* (112̄0)-oriented hexagonal MoNbN₂ surface in P6₃/mmc, 4.3 Å film: DFT (r2SCAN) electronic DOS in a window of about ±0.2 eV centered on the Fermi energy 0.822 states/eV per atom
* orthorhombic NpI₃ in Cmcm, 2D sheet, 1 layer: rVV10 net magnetization 1.00 μ_B/atom
* (100)-oriented triclinic ScSeS surface in P1̄, 3.7 Å film: hybrid DFT (HSE06) electron affinity χ 4.24 eV
* Na2CdSnCl6 in R3, I substituting for Cl (site 1 of 2), 1 in 24: ωB97X calculated widest DOS gap near the Fermi level EF 8.417 eV, calculated gap between the highest occupied and lowest unoccupied levels 8.417 eV
* Mg2Rh in P-62m, (10-10) surface, 6.5 Å film: DFT (r2SCAN) WF 4.01 eV
* trigonal VTiZr₂S₈ in P3̄m1, neutral point defect Ti(Zr), 36-atom cell: rVV10 calculated gap between the highest occupied and lowest unoccupied levels 0.000 eV
* NaCl-type SnSe, point defect Pb(Sn), 1 in 16: DFT (r2SCAN) a-axis lattice constant 6.010 angstrom, mean distance between the dopant and its 6 nearest neighbours 3.046 angstrom, relative change in volume per atom 0.514 %
* monoclinic Cu₅Ge in C2/m, neutral point defect V(Cu) (site 1 of 3), 36-atom cell: DFT (r2SCAN) electronic DOS in a window of about ±0.4 eV centered on the Fermi energy 0.298 states/eV per atom